r2SCAN+rVV10 predicts that Cl2Ga2HfS4 (P-3m1) has a V/N of 23.2 Å³ per atom.
r2SCAN+rVV10, averaged at 300 K predicts that GaTeBr (Pnnm) has an average hole effective mass of 0.81 m₀.